DFT results

At the ωB97X-D3(BJ) level, the reaction WBr5(g) + SiH2Cl2(g) → W(SiHCl2)Br4(g) + HBr(g) shows a length of the first reactant's tungsten–bromine bond undergoing reaction of 2.39 Å, a W–Br Mayer bond order in the first reactant (reacting bond) of 1.20, a Hirshfeld atomic charge on tungsten in reactant 1 of 0.39 e, a d(H–Si) of the reacting bond in the second reactant of 1.47 Å and a MBO(H–Si) for the reacting bond in the second reactant of 0.94. According to ωB97X-D3(BJ), the gas-phase protolysis W(NH2)2Br3 + NH3 → W(NH2)3Br2 + HBr has a length of the first reactant's tungsten–bromine bond undergoing reaction of 2.46 Å, a W–Br Mayer bond order in the first reactant (reacting bond) of 0.98, a Hirshfeld atomic charge on tungsten in reactant 1 of 0.51 e, a d(H–N) of the reacting bond in the second reactant of 1.01 Å and a MBO(H–N) for the reacting bond in the second reactant of 1.00.